crystal  symmetry  case  theory  result
HfSnO₄  Cmmm  biaxially strained by +3% in the (001) plane  PBEsol  lowest zone-center optical phonon frequency (negative if imaginary) 120.3 cm^-1; average ε∞ 4.577; mean long-wavelength refractive index 2.139
CsScCl₄  P4₂/nmc  -  PET-MAD-S 1.6 (machine-learned potential)  lowest zone-center optical phonon frequency (negative if imaginary) -41.59 cm^-1
marcasite FeS₂  Pnnm  +0.8% [001] uniaxial strain  LDA  lowest zone-center optical phonon frequency (negative if imaginary) 212.2 cm^-1
zinc-blende AlP  F-43m  +2.4% biaxial strain in the (110) plane, other dimensions held  PBE  lowest zone-center optical phonon frequency (negative if imaginary) 398.1 cm^-1
HgPbSTe  P3m1  -  MACE-MPA-0 (machine-learned potential)  lowest zone-center optical phonon frequency (negative if imaginary) 29.75 cm^-1
In2PAs  P-4m2  +0.75% uniaxial strain along [001]  LDA  lowest zone-center optical phonon frequency (negative if imaginary) 57.33 cm^-1
ZrCl₄  P2/c  biaxially strained by -3.6% in the (001) plane  PBE+D3(BJ)  lowest zone-center optical phonon frequency (negative if imaginary) 51.89 cm^-1; average ε∞ 3.531; mean long-wavelength refractive index 1.879
HgZn2SeTe2  P3m1  -3.6% biaxial strain in the (0001) plane  Stillinger-Weber (force field)  lowest zone-center optical phonon frequency (negative if imaginary) 40.42 cm^-1